At the r2SCAN level, intermetallic NbPt₆Cu (#123) shows a reflectance at 450 nm of 67 %, a reflectance at 550 nm of 70 %, a reflectance at 633 nm of 65 % and a reflectance at 650 nm of 64 %.
According to r2SCAN+rVV10, Sr₂ZnInN (strontium zinc indium nitride) (#11) has a reflectance at 450 nm of 39 %, a reflectance at 550 nm of 36 %, a reflectance at 633 nm of 45 % and a reflectance at 650 nm of 46 %.
According to r2SCAN, intermetallic LaAu₂ZnAl₂ (#164) has a reflectance at 450 nm of 54 %, a reflectance at 550 nm of 54 %, a reflectance at 633 nm of 58 % and a reflectance at 650 nm of 59 %.
According to r2SCAN, intermetallic TiNbRu (#63) has a reflectance at 450 nm of 61 %, a reflectance at 550 nm of 62 %, a reflectance at 633 nm of 61 % and a reflectance at 650 nm of 60 %.
According to r2SCAN+rVV10, Y₈Si₃Te₄S (#166) has a reflectance at 450 nm of 32 %, a reflectance at 550 nm of 33 %, a reflectance at 633 nm of 37 % and a reflectance at 650 nm of 38 %.
According to r2SCAN, Hg₄InBr (mercury indium bromide) (#2) has a reflectance at 450 nm of 52 %, a reflectance at 550 nm of 50 %, a reflectance at 633 nm of 52 % and a reflectance at 650 nm of 53 %.
According to r2SCAN, intermetallic La₂Pd₄Zn₃Sn (#115) has a reflectance at 450 nm of 44 %, a reflectance at 550 nm of 58 %, a reflectance at 633 nm of 64 % and a reflectance at 650 nm of 64 %.
According to r2SCAN, Ca₂PdN (calcium palladium nitride) (#63) has a reflectance at 450 nm of 29 %, a reflectance at 550 nm of 42 %, a reflectance at 633 nm of 40 % and a reflectance at 650 nm of 38 %.